[Boltzmann transport at a constant relaxation time (r2SCAN's bands fitted to HSE06's, with spin-orbit coupling)] SrCuSb (strontium copper antimonide) (P63/mmc), temperature: 600, bands: hse06, doping: 20: Seebeck coefficient with 10²⁰ electrons per cm³ at 600 K from the bands alone = -320 μV/K, conductivity mass with 10²⁰ electrons per cm³ at 600 K = 0.78 mₑ, complexity factor with 10²⁰ electrons per cm³ at 600 K = 7.3, peak power factor with electrons at 600 K for 10 fs = 79.5 μW/(cm K²), peak power factor with electrons at 600 K for 10 fs along the best axis = 98.2 μW/(cm K²), ratio of the best axis's peak power factor with electrons at 600 K to the worst axis's at that doping = 2.3
[a constant relaxation time in r2SCAN] Cu2ZnSiTe4 (Pmm2), temperature: 600, doping: 20: Seebeck coefficient with 10²⁰ electrons per cm³ at 600 K from the bands alone = -27 μV/K, Seebeck coefficient with 10²⁰ holes per cm³ at 600 K from the bands alone = 24 μV/K